BaCr₂Se₄ (#59) was studied in r2SCAN+rVV10, where its bandgap pressure coefficient α_P equals 8.1 meV/GPa, its calculated hydrostatic deformation potential of the gap (dE_g/dlnV) equals -0.43 eV, its calculated change in the smallest direct energy gap per unit volumetric strain equals 0.17 eV, its logarithmic volume derivative of the magnetic moment equals 0.40 and its hydrostatic bulk modulus equals 52.8 GPa.

Within r2SCAN, La₂Co₅Ga₄ (#69) is found to have a gallium 4s occupation number per atom of 1.2, a DOS-weighted average of E − E_F over occupied Ga 4s states of -6.78 eV, a gallium 4p occupation number per atom of 2.4 and a DOS-weighted average of E − E_F over occupied Ga 4p states of -2.84 eV.